Calculated properties

Within optB88-vdW//rev-vdW-DF2, NH3* → NH2* + H* on Ru(10-15) precovered with 8.9 O/nm² (1.35 nm² surface supercell) (remark: the same calculation in rev-vdW-DF2 missed its lab check on clean surfaces' barriers; the barrier may be too high, as the path starts above the reactants' lowest state; the layer rearranges into a higher form than its reference, and a lower one may exist; the search may have missed a lower arrangement of the layer; any barrier to entering the layer is left out) is found to have an energy of the transition state relative to the gas-phase reactant of 0.07 eV.

Within RPBE//rev-vdW-DF2, the O2* → 2 O* step over Ir(111) with ethylcyclopentadienyl (EtCp) preadsorbed at 1.9 ligands/nm² (1.61 nm² surface supercell) (remark: any barrier to entering the layer is left out; the top lies below the separated reactants or products) is found to have an energy of the transition state relative to the gas-phase reactant of -1.09 eV.

the reaction Rh(CH2CHCH2)3* → Rh(CH2CHCH2)2* + CH2CHCH2* on Rh(111) precovered with 5.1 H per nm² (1.57 nm² cell) was studied in r2SCAN+rVV10//rev-vdW-DF2 (remark: the same calculation in rev-vdW-DF2 missed its lab check on clean surfaces' barriers; any barrier to entering the layer is left out; only an estimate, as no saddle converged; the slab's lower magnetic state isn't used), where its energy of the transition state relative to the gas-phase reactant equals -1.20 eV.

MoO2Br2* → MoO2Br* + Br* on Mo(110) precovered with 10.7 O/nm² (1.12 nm² surface supercell) was studied in optB88-vdW//rev-vdW-DF2 (remark: the same calculation in rev-vdW-DF2 missed its lab check on clean surfaces' barriers; the layer has a lower arrangement that the search missed; the barrier may be too high, as the path starts above the reactants' lowest state; the layer rearranges into a higher form than its reference, and a lower one may exist), where its energy of the transition state relative to the gas-phase reactant equals -2.23 eV and its energy of the transition state less that on the clean surface, both relative to the gas equals 2.89 eV.